Calculated properties

## Co-Ru compound Co3Ru (P-6m2), (0001) face, sites: 1
RPA, on RPBE's structures results
H adsorption energy (RPA): -0.24 eV
RPA adsorption energy of CO: -1.32 eV
RPA adsorption energy of H relative to that of CO: 1.07 eV

## Pd-Cu-Ga compound Pd2CuGa (I4/mmm), (112) face, sites: 1
RPA, on RPBE's structures results
H adsorption energy (RPA): -0.34 eV

## NiPt4Te4 (P2/m), (001) surface, sites: 1
RPA, on RPBE's structures results
H adsorption energy (RPA): -0.65 eV

## Ni-Pd-Hg compound NiPd3Hg4 (P4/mmm), (100) face, sites: 1
RPA, on RPBE's structures results
H adsorption energy (RPA): 0.03 eV
O adsorption energy (RPA): 1.76 eV
E_ads(H) − E_ads(O) (RPA): -1.73 eV

## La-Y-Sn compound LaYSn6 (Fm-3m), (111) face, sites: 1
RPA, on RPBE's structures results
H adsorption energy (RPA): 0.37 eV
RPA adsorption energy of CO: -0.64 eV
RPA adsorption energy of H relative to that of CO: 1.00 eV

## ruthenium aluminum germanide (Ru3Al2Ge2) (I4/mmm), (001) face, sites: 2
RPA, on RPBE's structures results
H adsorption energy (RPA): -0.30 eV

## Ti2BO (Cmcm), (010) face, sites: 1
RPA, on RPBE's structures results
H adsorption energy (RPA): 0.10 eV

## Ti2AlGeSi2 (Amm2), (001) face, sites: 1
RPA, on RPBE's structures results
H adsorption energy (RPA): -0.06 eV

## AuCu3-type LaPd3, (111) face, sites: 1
RPA, on RPBE's structures results
H adsorption energy (RPA): -0.73 eV
RPA adsorption energy of CO: -1.12 eV
RPA adsorption energy of H relative to that of CO: 0.39 eV

## nickel antimonide (Ni2Sb) (P4/nmm), (001) face, sites: 1
RPA, on RPBE's structures results
H adsorption energy (RPA): 0.26 eV
RPA adsorption energy of CO: -0.99 eV
RPA adsorption energy of H relative to that of CO: 1.25 eV

## platinum bismuth telluride (Pt3Bi4Te2) (P31m), (0001) face
RPA, on RPBE's structures results
H adsorption energy (RPA): 0.69 eV

## Rh-In-Ga compound Rh2InGa (P4/mmm), (102) face, sites: 1
RPA, on RPBE's structures results
H adsorption energy (RPA): -0.38 eV

## Nb-Rh-Ga compound NbRh4Ga3 (P21/m), (100) face, sites: 1
RPA, on RPBE's structures results
H adsorption energy (RPA): -0.70 eV

## NaCl-type ruthenium monohydride, (100) face, sites: 1
RPA, on RPBE's structures results
H adsorption energy (RPA): -0.23 eV

## platinum telluride (PtTe) (P4/nmm), (001) face, sites: 1
RPA, on RPBE's structures results
H adsorption energy (RPA): 0.38 eV

## hafnium titanium carbide (HfTiC2) (R-3m), (10-14) face, sites: 1
RPA, on RPBE's structures results
H adsorption energy (RPA): -0.50 eV
Cl adsorption energy (RPA): -0.75 eV
E_ads(H) − E_ads(Cl) (RPA): 0.25 eV

## CsCl-type RuSi (Pm-3m), (110) surface, sites: 1
RPA, on RPBE's structures results
H adsorption energy (RPA): -0.12 eV

## Pt3Ga2Si4 (Imm2), (101) surface, sites: 2
RPA, on RPBE's structures results
H adsorption energy (RPA): -0.24 eV
RPA adsorption energy of CO: -0.12 eV
RPA adsorption energy of H relative to that of CO: -0.11 eV

## Ti-Pt-Sn compound TiPt6Sn (R-3m), (0001) face, sites: 1
RPA, on RPBE's structures results
H adsorption energy (RPA): -0.44 eV

## δ-hafnium nitride, (100) face, sites: 1
RPA, on RPBE's structures results
H adsorption energy (RPA): -0.51 eV

## PdAg3 (Pmm2), (010) surface, sites: 1
RPA, on RPBE's structures results
H adsorption energy (RPA): -0.42 eV

## scandium titanium nitride (ScTiN2) (R-3m), (10-14) face, sites: 2
RPA, on RPBE's structures results
H adsorption energy (RPA): 0.50 eV

## Nb-Rh-Ga compound NbRh3Ga2 (P21/m), (001) face, sites: 1
RPA, on RPBE's structures results
H adsorption energy (RPA): -0.14 eV

## Ni4Ga2AlSi4P (P-42m), (111) face, sites: 2
RPA, on RPBE's structures results
H adsorption energy (RPA): -0.17 eV
RPA adsorption energy of CO: -0.33 eV
RPA adsorption energy of H relative to that of CO: 0.15 eV

## Ba3Ta2O7 (I4/mmm), (001) surface, sites: 1
RPA, on RPBE's structures results
H adsorption energy (RPA): -0.35 eV

## Ti-Cu compound TiCu3 (P63/mmc), (0001) face, sites: 1
RPA, on RPBE's structures results
H adsorption energy (RPA): -0.16 eV
RPA adsorption energy of OH: -0.40 eV
RPA adsorption energy of H relative to that of OH: 0.24 eV

## ScPd2Al (I4/mmm), (112) surface, sites: 1
RPA, on RPBE's structures results
H adsorption energy (RPA): -0.56 eV
RPA adsorption energy of CO: -1.19 eV
RPA adsorption energy of H relative to that of CO: 0.63 eV

## marcasite-type ruthenium dinitride, (110) face
RPA, on RPBE's structures results
H adsorption energy (RPA): -0.85 eV
RPA adsorption energy of CO: -1.49 eV
RPA adsorption energy of H relative to that of CO: 0.64 eV

## Sc-Pt compound ScPt2 (I41/amd), (001) face
RPA, on RPBE's structures results
H adsorption energy (RPA): -0.75 eV
RPA adsorption energy of CO: -1.73 eV
RPA adsorption energy of H relative to that of CO: 0.98 eV

## Pd-Cu compound PdCu3 (P63/mmc), (0001) face, sites: 1
RPA, on RPBE's structures results
H adsorption energy (RPA): -0.30 eV

## Mg-Pt-Al compound MgPt2Al (P4/mmm), (111) face, sites: 2
RPA, on RPBE's structures results
H adsorption energy (RPA): -0.23 eV
RPA adsorption energy of CO: -0.55 eV
RPA adsorption energy of H relative to that of CO: 0.33 eV

## titanium niobium carbide (TiNbC2) (R-3m), (10-14) face, sites: 1
RPA, on RPBE's structures results
H adsorption energy (RPA): 0.15 eV